- FePt6Sn intermetallic [P4/mmm]: r2SCAN elastic constant (C11) 315 GPa, elastic constant (C12) 198 GPa, elastic constant (C13) 191 GPa, elastic constant (C33) 305 GPa, elastic constant (C44) 81.9 GPa, elastic constant (C66) 95.4 GPa
- ZrNi4Ag intermetallic [F-43m]: r2SCAN shear modulus 90.9 GPa, Young's modulus 235 GPa, Poisson ratio 0.29, density 9.24 g/cm³, hydrostatic bulk modulus 189 GPa, universal anisotropy index 0.08
- RbCaIrH6 [F-43m]: r2SCAN mean Bader charge (Rb) 0.75 e, mean Bader charge (Ca) 1.61 e, mean Bader charge (Ir) 0.01 e, mean Bader charge (H) -0.40 e
- La2PdGa2 intermetallic [C2/m]: r2SCAN mean Bader charge (La) 1.26 e, mean Bader charge (Pd) -1.22 e, mean Bader charge (Ga) -0.65 e
- RbK2BiSe3 (rubidium potassium bismuth selenide) [P2_13]: HSE06 computed band gap 2.99 eV
- Sr4BiS2 [Cmcm]: r²SCAN+rVV10 energy of formation -1.77 eV/atom
- La3Rh7Au2 intermetallic [R-3m]: r2SCAN elastic constant (C11) 229 GPa, elastic constant (C12) 130 GPa, elastic constant (C13) 98.4 GPa, elastic constant (C33) 254 GPa, elastic constant (C44) 38.0 GPa, elastic constant (C14) 13.9 GPa
- Ti5Ga2Sn2 [P21/c]: r2SCAN states at Fermi level with spin-orbit coupling 0.65 per eV per atom